Simulation summary

| Compound | Space group | Functional | Result |
|---|---|---|---|
| Rb5VO4F2 | Amm2 | r2SCAN shifted to the HSE06 gap | RI at 589 nm (along a) 1.65; refractive index for 589 nm light polarised parallel to the b-axis 1.64; refractive index for 589 nm light polarised parallel to the c-axis 1.64 |
| C12H8FeN4S2 | C2/c | r2SCAN+rVV10 shifted to the HSE06 gap | principal refractive index at 589 nm (37° from a) 1.80; 589 nm refractive index for polarization 14° off the c-axis 2.42; refractive index for 589 nm light polarised parallel to the b-axis 2.49 |
| K2Li2USe4 | C2/m | r2SCAN+rVV10 shifted to the HSE06 gap | 589 nm refractive index for polarization 3° off the c-axis 2.12; refractive index nearly perpendicular to (100) at a wavelength of 589 nm 2.21; refractive index for 589 nm light polarised parallel to the b-axis 2.36 |
| C10H18 | P21/c | r2SCAN+rVV10 shifted to the HSE06 gap | refractive index for 589 nm light polarised parallel to the c-axis 1.59; refractive index for 589 nm light polarised parallel to the b-axis 1.63; refractive index n at 589 nm for polarisation normal to (100) 1.69 |
| HoY2Ag3S6 | C2/m | r2SCAN+rVV10 shifted to the HSE06 gap | 589 nm refractive index for polarization 37° off the c-axis 2.62; refractive index for 589 nm light polarised parallel to the b-axis 2.76; principal refractive index at 589 nm (47° from a) 2.76 |
| LiRh(CO3)2 | R-3 | r2SCAN shifted to the HSE06 gap | ordinary index n_o at 589 nm (E ⊥ c) 2.19; refractive index for 589 nm light polarised parallel to the c-axis 1.80 |
| K2CeScSe4 | P2/m | r2SCAN+rVV10 shifted to the HSE06 gap | RI (λ = 589 nm, ⊥ ab plane) 2.13; refractive index for 589 nm light polarised parallel to the b-axis 2.29; RI at 589 nm (along a) 2.29 |
| SrLa3NiCoO8 | Pm | r2SCAN+U shifted to the HSE06 gap | RI (λ = 589 nm, ⊥ ab plane) 2.18; refractive index for 589 nm light polarised parallel to the b-axis 2.70; RI at 589 nm (along a) 2.81 |
| Cs2Pd3S4 | Fmmm | r2SCAN+rVV10 shifted to the HSE06 gap | RI at 589 nm (along a) 2.76; refractive index for 589 nm light polarised parallel to the b-axis 2.77; refractive index for 589 nm light polarised parallel to the c-axis 2.85 |
| Tl2HfTe3O12 | R-3m | r2SCAN shifted to the HSE06 gap | ordinary index n_o at 589 nm (E ⊥ c) 1.98; refractive index for 589 nm light polarised parallel to the c-axis 2.02 |
| BaAl4O7 | Pmn21 | r2SCAN shifted to the HSE06 gap | RI at 589 nm (along a) 1.65; refractive index for 589 nm light polarised parallel to the b-axis 1.66; refractive index for 589 nm light polarised parallel to the c-axis 1.66 |
| K2Pb2Ge2O7 | P-3 | r2SCAN shifted to the HSE06 gap | ordinary index n_o at 589 nm (E ⊥ c) 1.95; refractive index for 589 nm light polarised parallel to the c-axis 1.90 |
| TlPb2LaBr8 | P2/m | r2SCAN+rVV10 shifted to the HSE06 gap | 589 nm refractive index for polarization 24° off the c-axis 2.11; principal refractive index at 589 nm (25° from a) 2.14; refractive index for 589 nm light polarised parallel to the b-axis 2.17 |
| Al3BC3 | P63/mmc | r2SCAN shifted to the HSE06 gap | ordinary index n_o at 589 nm (E ⊥ c) 2.33; refractive index for 589 nm light polarised parallel to the c-axis 2.90 |
| BiSnTaO6 | P-31c | r2SCAN shifted to the HSE06 gap | ordinary index n_o at 589 nm (E ⊥ c) 2.28; refractive index for 589 nm light polarised parallel to the c-axis 2.24 |
| Cs3Pr2SmTe6 | C2/m | r2SCAN+rVV10 shifted to the HSE06 gap | RI (λ = 589 nm, ⊥ ab plane) 2.63; refractive index for 589 nm light polarised parallel to the b-axis 2.90; RI at 589 nm (along a) 2.90 |
| LaYO3 (lanthanum yttrium oxide) | Imma | r2SCAN shifted to the HSE06 gap | RI at 589 nm (along a) 2.03; refractive index for 589 nm light polarised parallel to the b-axis 2.01; refractive index for 589 nm light polarised parallel to the c-axis 2.09 |
| BaV2O6 (barium metavanadate) | P-31m | r2SCAN shifted to the HSE06 gap | ordinary index n_o at 589 nm (E ⊥ c) 2.51; refractive index for 589 nm light polarised parallel to the c-axis 2.32 |
| Bi3O2Se3 | I4/mmm | r2SCAN shifted to the HSE06 gap with spin–orbit coupling | ordinary index n_o at 589 nm (E ⊥ c) 3.58; refractive index for 589 nm light polarised parallel to the c-axis 3.71 |
| Rb2TlNpF8 | I-4m2 | r2SCAN shifted to the HSE06 gap | ordinary index n_o at 589 nm (E ⊥ c) 1.70; refractive index for 589 nm light polarised parallel to the c-axis 1.75 |
| Ga2TeSeS | Cc | r2SCAN+rVV10 shifted to the HSE06 gap | principal refractive index at 589 nm (4° from a) 2.95; refractive index for 589 nm light polarised parallel to the b-axis 3.09; refractive index approximately perpendicular to (001) at a wavelength of 589 nm 3.13 |
| Ga2Te3 | C2/m | r2SCAN+rVV10 shifted to the HSE06 gap | refractive index nearly perpendicular to (100) at a wavelength of 589 nm 3.26; refractive index for 589 nm light polarised parallel to the b-axis 3.81; 589 nm refractive index for polarization 4° off the c-axis 4.09 |
| SrAgSb | P63/mmc | r2SCAN+rVV10 shifted to the HSE06 gap | ordinary index n_o at 589 nm (E ⊥ c) 4.54; refractive index for 589 nm light polarised parallel to the c-axis 4.31 |
| LiInNpBr6 | P-31c | r2SCAN+rVV10 shifted to the HSE06 gap | ordinary index n_o at 589 nm (E ⊥ c) 1.65; refractive index for 589 nm light polarised parallel to the c-axis 1.52 |